Q: What does r2SCAN molecular dynamics give for the recoil ejection of N from the surface of freestanding 1L h-BN (one run with a 21.58 eV kick on the outermost N, 3-fold N-B bonded to the surface, 50° from the outward normal at a random open azimuth, 4.06 nm² surface cell at 0 K)?
A: The magnetic moment within the N's atomic spheres (at 49.57 fs) is 1.80 μB.

Q: What does r²SCAN give for vacancy-mediated Hf diffusion in Ta2C (tantalum carbide) (P-3m1, trigonal) (substitutional on the Ta site, paired with V_Ta)?
A: The magnetic moment of Hf (in the lowest state) is 0.16 μB, the relaxation volume (in the lowest state) is 0.2 Å³ and the shortest Hf-C distance (in the lowest state) is 2.25 Å.

Q: What does B3LYP-D4/C-PCM give for the second intermediate in the aqueous cleavage of the Si-O bond of Si(OH)3-OH by water (4 further explicit waters, in pure water, associative path; at this point: adduct)?
A: The Si-O distance (bond to the leaving group) is 1.903 Å.

Q: What does r²SCAN give for an O atom (bonded to 2 In, 1 Ga and 1 Zn; to 1 In, 1 Ga and 1 Zn without the defect; 3.74 Å from the defect) at interstitial H (charge -1; as a hydroxyl; nearest metals Zn at 2.4 Å, In at 2.5 Å, In at 2.5 Å, Ga at 2.7 Å and Ga at 2.7 Å) in non-crystalline In–Ga–Zn oxide with [In]:[Ga]:[Zn] = 2:3:1 (remark: not checked against measurements; a learned potential made the glass; metals trap two of the electrons, and in HSE06 such forms are almost never as stable as charge +1; without the cell's charged background, about 0.2 eV higher per unit of positive charge; with the core hole its sign may differ)?
A: The initial-state O 1s binding-energy shift (relative to its element's mean in the defect-free film) is 0.31 eV and the initial-state O 1s binding-energy shift (relative to the same atom without the defect) is 0.14 eV.

Task: estimate the HSE06 ΔSCF on r2SCAN geometries result for the H-vacancy pair (H_i–Vac_Al) in B3 AlAs (charge -2, atom: As with 1 H at 1.51 Å and 3 Al at 2.46 Å, 1.5 Å from the defect) (remark: such values missed their lab check; one k-point can split like atoms by about 0.3 eV).
Answer: core-level As 3d binding-energy shift (relative to the perfect crystal) -0.18 eV

Task: estimate the LAK on r2SCAN geometries result for a Zn atom (bonded to 4 O; 3.43 Å from the defect) at interstitial H (charge -1; as H on metal; nearest metals Zn at 1.7 Å, In at 1.9 Å, Zn at 2.9 Å, Zn at 3.3 Å and Zn at 3.4 Å) in amorphous In-Zn-O with In:Zn = 1:1 (remark: such values missed their lab check; a learned potential made the glass; usually not the lowest form at this charge; includes a lasting rearrangement of the glass).
Answer: quadrupole coupling C_Q of ⁶⁷Zn -26.9 MHz

Task: estimate the r2SCAN ΔSCF on r2SCAN+rVV10 geometries result for a surface Ti atom (bonded to 5 N, and to C of the adsorbate; level with the adsorbate-free surface's top heavy atom) beside the adsorbed product of the step CoCp(CO)2 → Co(C5H5)(CO)* + CO* on clean TiN(100) surface (surface coverage 0.86 nm⁻²) (remark: its lab check passed, but had no case like this; its calibration, in a metal, may not carry over; the product may have lower forms).
Answer: core-level Ti 2p3/2 binding energy (from the Fermi level, calibrated to one measured line) 454.68 eV

Q: What does PW6B95-D3(BJ)//ωB97X-D3(BJ) give for the precursor complex of the gas-phase O-atom transfer RuH2(PF3)3 + N2O → RuH2(O)(PF3)3 + N2 (multiplicity: singlet) (remark: not checked against measurements)?
A: The enthalpy at 298 K relative to the separated reactants is -69.3 kJ/mol.